First-principles data

r2SCAN+rVV10 predicts that tetragonal Ca4PuTe5 (I4/mmm) has a magnetic moment at the Pu site of 5.40 μ_B.
r2SCAN meta-GGA gives cubic europium hafnate (Eu2Hf2O7) (Fd-3m) a magnetic moment at the Eu site of 5.99 μ_B.
r2SCAN meta-GGA predicts that cubic ScCo4Cu (F-43m) has a magnetic moment at the Sc site of -0.40 μ_B, a magnetic moment at the Co site of 1.80 μ_B and a magnetic moment at the Cu site of -0.04 μ_B.
r2SCAN meta-GGA predicts that orthorhombic MnCu5Zn6 (Immm) has a magnetic moment at the Mn site of 3.79 μ_B.
r2SCAN meta-GGA predicts that monoclinic EuCu(SeO3)2 (C2/c) has a magnetic moment at the Eu site of 6.43 μ_B and a magnetic moment at the Cu site of -0.42 μ_B.
r2SCAN meta-GGA gives cubic Ni6Pd2N (Fm-3m) a magnetic moment at the Ni site of 0.66 μ_B, a magnetic moment at the Pd site of 0.34 μ_B and a magnetic moment at the N site of 0.05 μ_B.
r2SCAN+rVV10 gives UScPo3 (Cmcm) a magnetic moment at the U site of 2.82 μ_B.
r2SCAN meta-GGA predicts that tetragonal Sc3MnPd12 (P4/mmm) has a magnetic moment at the Mn site of 4.20 μ_B.
r2SCAN meta-GGA gives monoclinic EuGd2BeO5 (P2_1/c) a magnetic moment at the Eu site of -6.71 μ_B.
r2SCAN+rVV10 gives orthorhombic Sr2SeBr2F (Ibam) a magnetic moment at the Se site of 0.07 μ_B.
r2SCAN+rVV10 predicts that tetragonal Li4Ba2TlBi3 (P-4m2) has a magnetic moment at the Ba site of 0.03 μ_B and a magnetic moment at the Tl site of 0.09 μ_B.
r2SCAN meta-GGA predicts that trigonal Pd2Pt (P-3m1) has a magnetic moment at the Pd site of 0.43 μ_B and a magnetic moment at the Pt site of 0.38 μ_B.
r2SCAN+U gives monoclinic Ba2NpO2(PO4)2 (C2/m) a magnetic moment at the Np site of 0.80 μ_B.
r2SCAN+U gives tetragonal Rb2LiNiF6 (I4/mmm) a magnetic moment at the Ni site of 0.93 μ_B.
r2SCAN meta-GGA predicts that orthorhombic Ni5PdPt6 (Immm) has a magnetic moment at the Pd site of 0.24 μ_B.
r2SCAN meta-GGA predicts that orthorhombic Ba8In3Ga2 (Cmmm) has a magnetic moment at the Ga site of 0.30 μ_B.
r2SCAN meta-GGA gives monoclinic Bi4CrS7 (C2/m) a magnetic moment at the Cr site of 3.37 μ_B.
r2SCAN meta-GGA gives orthorhombic Fe8Si2B3 (Pmmn) a magnetic moment at the Si site of -0.09 μ_B.
r2SCAN meta-GGA predicts that rhombohedral Zr2Co3Ru (R-3m) has a magnetic moment at the Zr site of -0.32 μ_B, a magnetic moment at the Co site of 1.56 μ_B and a magnetic moment at the Ru site of 0.51 μ_B.
r2SCAN+U predicts that orthorhombic MgMnO(AsO4) (P2_12_12_1) has a magnetic moment at the Mn site of 3.31 μ_B.
r2SCAN+rVV10 gives rhombohedral Zn3MnCr8Te16 (R3m) a magnetic moment at the Mn site of 4.23 μ_B.
r2SCAN+rVV10 predicts that In2UCl4F2 (C2/m) has a magnetic moment at the U site of 1.59 μ_B and a magnetic moment at the F site of -0.03 μ_B.
r2SCAN meta-GGA predicts that monoclinic K3Na2PuO6 (C2/m) has a magnetic moment at the Pu site of 1.21 μ_B.
r2SCAN+U+rVV10 predicts that Fr3Mn2Cl8 (C2/m) has a magnetic moment at the Mn site of 4.04 μ_B.